Computed values

## a free-standing (111) film of 5 cation layers cut from polar orthorhombic (Pca21) HfO2, polar axis c, 1×2 cell, with 1 × (O²⁻ added on the positive face and O²⁻ taken off on the negative face) per 90 Å² cell
r2SCAN+rVV10 results
remark: not checked against measurements
surface energy per unit area (mean of both faces): 1.7 J m⁻²
ΔE vs. bulk monoclinic (P21/c): 519.7 meV per cation
relative energy of the parent bulk polymorph, referenced to bulk monoclinic P21/c: 44.8 meV per cation
surface charge-pair formation energy E_f with respect to the clean film (per pair, negative when favoured): -0.776 eV
vacuum-level shift on going from the negatively to the positively polarised face: 0.25 eV
ionisation potential shift relative to the clean slab (measured from the bulk valence band maximum, averaged over the two faces): -0.08 eV